{"formula": "KGa₂VO₆", "sg": "C2/c", "xc": "r²SCAN + SOC", "magnitude of the valence-band spin splitting [meV]": 0.00, "valence-band spin-splitting coefficient α [eV Å]": 0.00, "conduction band spin-splitting energy [meV]": 0.00, "conduction-band spin-splitting coefficient α [eV Å]": 0.00}
{"formula": "RbGd(SO₄)₂·H₂O", "sg": "P2₁/c", "xc": "r2SCAN", "calculated band-gap energy [eV]": 4.63}
{"formula": "Sc₅Al₂Te₂", "sg": "Cmce", "xc": "r2SCAN", "product of resistivity and electron mean free path along the least favourable axis [×10⁻¹⁶ Ω m²]": 47.1, "spin polarization of the current [%]": 22}
{"formula": "Cu₂SbAs", "sg": "Amm2", "xc": "r2SCAN", "average partial charge on copper by Bader partitioning [e]": 0.06, "average partial charge on antimony by Bader partitioning [e]": 0.18, "average partial charge on arsenic by Bader partitioning [e]": -0.30}